DFT results

* TlSe-type In0.5Ga0.5Se, (100) surface plane, 12.2 Å thick film: hybrid DFT (HSE06) work function Φ 5.29 eV